CoNiPt2 (space group P-6m2), on the lattice of CoNiCu2 by r2SCAN => magnetic moment per atom 0.77 Bohr magnetons per atom
Ru₅Si₃ (space group Cmmm, No. 65) by PET-OMat-S (machine-learned potential) => V/N 13.2 Å³/atom
β-magnesium pyrovanadate, (001) in-plane biaxial strain of -3% by r2SCAN => calculated band-gap energy 3.24 eV
ZrLi₂Na₂S₂O₂ (space group C2/m, No. 12) by PBEsol => electron effective mass 1.43 m₀
GaNiPdAu (space group Pmmm, No. 47) by PBEsol+SOC => N(E) within ~0.2 eV of E_F 0.380 states/eV per atom
SnGaMn₆ (space group P4/mmm, No. 123) by MACE-MPA-0 (machine-learned potential) (remark: not the ground state; without LO-TO splitting) => highest optical phonon frequency at Γ 200 1/cm
Sn₂CdLu (space group P4/nmm, No. 129) by r2SCAN => N(E) within ~0.2 eV of E_F 0.412 states/eV per atom
Sn₃Ni₄CoY₂ (space group P-4m2, No. 115) by mBEEF (remark: doubtful: it includes the strain energy of another functional's geometry) => enthalpy of formation -0.51 eV/atom
RhRb₅TeO₂ (space group P4/mmm, No. 123) by PBEsol => elastic constant C44 7.82 GPa, highest spin moment of any atom 1.289 μB, polycrystalline Poisson's ratio ν (Hill average) 0.292, longitudinal wave velocity of the polycrystalline aggregate 3.016 km/s, speed of sound (shear waves, polycrystal) 1.634 km/s, elastic Debye temperature θ_D 169.3 K
CsRbPb2Br6 (space group P4/mmm) by PBEsol (remark: without LO-TO splitting) => highest optical phonon frequency at Γ 165 1/cm
Be₂AsN₃ (space group Cmc2₁, No. 36) by MVS => directionally averaged hole effective mass (harmonic mean) 0.680 m₀
VLiTe₂ (space group P6₃/mmc, No. 194) by r2SCAN => electron effective mass 0.95 m₀
BiMnAsO₅ (space group P-1, No. 2) by SevenNet-l3i5 (machine-learned potential) => V/N 14.6 Å³/atom
Ag₃Te₆BrCl₂ (space group P1, No. 1), at 6 GPa by HSE03 => calculated band-gap energy 0.00 eV
Na₄Si₃Ge (space group Pmm2, No. 25), (010) in-plane biaxial strain of +1% by WC => N(E) within ~0.2 eV of E_F 0.268 states/eV per atom
NiCoFe₅ (space group Cm, No. 8) by PET-OMat-S (machine-learned potential) => enthalpy of formation 0.00 eV/atom
Sn₂N₂Se (space group P6₃/mmc, No. 194) by BEEF-vdW => minimum optical phonon frequency ω_min at the Γ point (imaginary modes negative) -45.33 1/cm
indium germanate (space group Fd-3m, No. 227), (111) in-plane biaxial strain of +1.5% by r2SCAN (remark: doubtful) => directionally averaged hole effective mass (harmonic mean) 1.908 m₀
C15 ZrCo2 (space group Fd-3m) by MACE-MPA-0 (machine-learned potential) (remark: without LO-TO splitting) => highest optical phonon frequency at Γ 278 1/cm
Pt3TeS3Se2 (space group P3m1), -3% biaxial strain in the (0001) plane, other dimensions held by rev-vdW-DF2 => N(E) within ~0.2 eV of E_F 0.270 states/eV per atom, strain energy E_s 29.26 meV atom⁻¹, avg. in-plane stress (+ = tension) -8.306 GPa
C₂H₇N₃O₂ (space group P-1, No. 2) by MACE-MPA-0+D3(BJ) (machine-learned potential) => enthalpy of formation -0.40 eV/atom
Sb₇O₅F₁₁ (space group C2, No. 5), at 5 GPa by HSE06 => calculated band-gap energy 4.88 eV
cubic barium titanate (space group Pm-3m, No. 221) by B3LYP => calculated band-gap energy 3.54 eV [measured: band gap 3.41 eV (thermal gap from high-temperature equilibrium conductivity (above 600 C), conductivity minimum vs PO2)]
ZnAlMn₂ (space group P4/mmm, No. 123) by PET-OMat-S (machine-learned potential) => minimum optical phonon frequency ω_min at the Γ point (imaginary modes negative) -47.63 1/cm